{"formula": "SnCdHg₃S₅", "sg": "R3m, rhombohedral", "xc": "TASK", "electron effective mass [electron masses]": 0.20}